Simulation summary

* Sr2TlSbO6 in R-3, Al-for-Tl substitution (Al_{Tl}), substituted fraction x = 1/4: PBEsol ΔE_sub -5.76 eV